Task: estimate the SCAN result for a Ta-on-Y substitution (Ta_Y) in B2 YAl (1-in-16 replacement).
Answer: average DOS within approximately ±0.4 eV of the Fermi level 0.519 states/eV per atom

Q: What does LDA (VWN) give for Nb3Ir (space group Pm-3n)?
A: The average DOS within approximately ±0.4 eV of the Fermi level is 0.788 states/eV per atom.

Q: What does hybrid DFT (HSE06) give for Ba2Au4Sn3Sb (space group C222)?
A: The average DOS within approximately ±0.4 eV of the Fermi level is 0.388 states/eV per atom.

Q: What does DFT (r2SCAN) give for Mg3Pd4Al (space group I4/mmm)?
A: The average DOS within approximately ±0.4 eV of the Fermi level is 0.369 states/eV per atom.

Q: What does DFT (r2SCAN) give for YbCr2Si2 (space group I4/mmm) (remark: 4f moments left out)?
A: The average DOS within approximately ±0.4 eV of the Fermi level is 0.635 states/eV per atom, the near-E_F spin polarization is 26.08 % and the maximum spin magnetic moment on a single atom is 0.312 μB.

Task: estimate the DFT (PBEsol) result for Ge substituting for Pb in Ti6Pb2O (space group P-3m1) (1 in 6).
Answer: average DOS within approximately ±0.4 eV of the Fermi level 1.009 states/eV per atom

Q: What does DFT (r2SCAN) give for a Li-on-Cu substitution (Li_Cu) in CuFeCoGe2 (space group Pmma) (doped with 12.5% lithium)?
A: The average DOS within approximately ±0.4 eV of the Fermi level is 0.556 states/eV per atom.

Task: estimate the rVV10 result for a Bi-on-W substitution (Bi_W) in NbWTe4 (space group P-3m1) (1-in-6 replacement).
Answer: average DOS within approximately ±0.4 eV of the Fermi level 0.627 states/eV per atom

Q: What does HISS give for a Bi-on-Zr substitution (Bi_Zr) in Zr3O (space group R-3c) (1-in-24 replacement)?
A: The average DOS within approximately ±0.4 eV of the Fermi level is 0.402 states/eV per atom.

Q: What does rVV10 give for Ta substituting for Hf (next to 6 Se) in Hf2SnSe4Te2 (space group P3m1) (1 in 8)?
A: The average DOS within approximately ±0.4 eV of the Fermi level is 0.362 states/eV per atom.

Task: estimate the HSE06+D3(BJ) result for Ta7Se12 (space group C2/m).
Answer: average DOS within approximately ±0.4 eV of the Fermi level 0.325 states/eV per atom

Q: What does AM05 give for a Re-on-Mo substitution (Re_Mo) in Ti2MoPd (space group P4/mmm) (1-in-8 replacement)?
A: The average DOS within approximately ±0.4 eV of the Fermi level is 0.758 states/eV per atom.

Task: estimate the r²SCAN+SOC result for Zr6NbRh5 (space group Immm).
Answer: average DOS within approximately ±0.4 eV of the Fermi level 0.725 states/eV per atom

Task: estimate the MS-B86bl result for a N-on-C substitution (N_C) (site 2 of 2) in TiMoC (space group R3m) (1-in-8 replacement).
Answer: average DOS within approximately ±0.4 eV of the Fermi level 0.695 states/eV per atom

Q: What does SCAN give for the neutral Xe interstitial (Xe_i) in PtRh2S4 (space group I4_1/amd) (28-atom supercell)?
A: The average DOS within approximately ±0.4 eV of the Fermi level is 0.359 states/eV per atom.

Task: estimate the r²SCAN+SOC result for a neutral H interstitial in PtPd3 (space group I4/mmm) (32-atom cell).
Answer: average DOS within approximately ±0.4 eV of the Fermi level 1.461 states/eV per atom

Q: What does mTASK give for Ni5Ru3Si12 (space group C222)?
A: The average DOS within approximately ±0.4 eV of the Fermi level is 0.409 states/eV per atom.

Task: estimate the hybrid DFT (HSE06) result for a neutral H interstitial in TiMo8 (space group I4/mmm) (27-atom cell).
Answer: average DOS within approximately ±0.4 eV of the Fermi level 0.404 states/eV per atom

Task: estimate the DFT (PBEsol) result for a neutral Cu vacancy (V_Cu) (site 1 of 5) in AgCu7 (space group P2/m) (32-atom supercell).
Answer: average DOS within approximately ±0.4 eV of the Fermi level 0.295 states/eV per atom

Q: What does r²SCAN-L give for a Ti-on-Ta substitution (Ti_Ta) (site 1 of 2) in Ta4AlB10 (space group P6/mmm) (doped with 25% titanium)?
A: The average DOS within approximately ±0.4 eV of the Fermi level is 0.220 states/eV per atom.

Q: What does DFT (r2SCAN) give for a Zr-on-Ti substitution (Zr_Ti) (8-fold site) in Ti3MoRh2 (space group P4/mmm) (1-in-12 replacement)?
A: The average DOS within approximately ±0.4 eV of the Fermi level is 0.696 states/eV per atom.

Q: What does DFT (PBEsol) give for a Cd-on-Sn substitution (Cd_Sn) in La3NiSn (space group P6_3/mmc) (1-in-6 replacement)?
A: The average DOS within approximately ±0.4 eV of the Fermi level is 1.025 states/eV per atom.

Task: estimate the DFT (PBEsol) result for Mn3GaVSe8 (space group R3m) (remark: doubtful).
Answer: average DOS within approximately ±0.4 eV of the Fermi level 0.481 states/eV per atom, near-E_F spin polarization -23.49 % and maximum spin magnetic moment on a single atom 2.271 μB

Q: What does OFR2 give for a neutral Ca-on-Sn antisite defect (Ca_Sn) in Ba4CaSn3O12 (space group Im-3m) (40-atom supercell)?
A: The average DOS within approximately ±0.4 eV of the Fermi level is 0.826 states/eV per atom.

Q: What does DFT (r2SCAN) give for a neutral vanadium-on-Ru antisite defect in VRu4Ge3 (space group I4/mmm) (32-atom supercell) (remark: doubtful)?
A: The average DOS within approximately ±0.4 eV of the Fermi level is 0.371 states/eV per atom, the near-E_F spin polarization is 33.25 %, the total magnetic moment per cell is 0.854 μB and the maximum spin magnetic moment on a single atom is 0.768 μB.

Q: What does MGGAC give for RuCu4Al5 (space group Cm)?
A: The average DOS within approximately ±0.4 eV of the Fermi level is 0.307 states/eV per atom.

Task: estimate the r²SCAN-L result for a Zn-on-Ga substitution (Zn_Ga) (8-fold site) in Sr2Pt4PdGa3 (space group P-4m2) (1-in-12 replacement).
Answer: average DOS within approximately ±0.4 eV of the Fermi level 0.414 states/eV per atom

Task: estimate the hybrid DFT (HSE06) result for AgSn2InTe4 (space group P2/m).
Answer: average DOS within approximately ±0.4 eV of the Fermi level 0.312 states/eV per atom

Q: What does DFT (PBEsol) give for Ag substituting for Ru (site 2 of 4) in Ru2Co4Cu (space group P3m1) (25% Ag)?
A: The average DOS within approximately ±0.4 eV of the Fermi level is 1.085 states/eV per atom, the near-E_F spin polarization is -24.60 %, the total magnetic moment per cell is 11.71 μB and the maximum spin magnetic moment on a single atom is 1.685 μB.

Task: estimate the DFT (r2SCAN) result for a Nb-on-Ta substitution (Nb_Ta) (site 1 of 2) in TaIr3 (space group R-3m) (1-in-12 replacement).
Answer: average DOS within approximately ±0.4 eV of the Fermi level 0.376 states/eV per atom

Task: estimate the r²SCAN+SOC result for SnGe4Si9 (space group R3m).
Answer: average DOS within approximately ±0.4 eV of the Fermi level 0.070 states/eV per atom

Task: estimate the r²SCAN+rVV10 result for a Te-on-Se substitution (Te_Se) (3-fold site) in Co4InSe8 (space group I-4m2) (1-in-16 replacement).
Answer: average DOS within approximately ±0.4 eV of the Fermi level 0.492 states/eV per atom